{"formula": "Zn2Sn3O8", "sg": "#186", "xc": "DFT-r2SCAN", "strongest infrared line [cm-1]": 443, "strongest infrared line's intensity [km/mol]": 2534, "total infrared intensity [km/mol]": 7855, "highest polar longitudinal frequency [cm-1]": 670}
{"formula": "ordered AgTe0.5Se0.5", "sg": "#8", "case": "holes", "xc": "HSE06 + SOC", "highest power factor over relaxation time (300 K) [×10¹⁰ W/(m K² s)]": 0.43, "highest power factor over relaxation time (600 K) [×10¹⁰ W/(m K² s)]": 1.5, "highest power factor over relaxation time (900 K) [×10¹⁰ W/(m K² s)]": 2.8}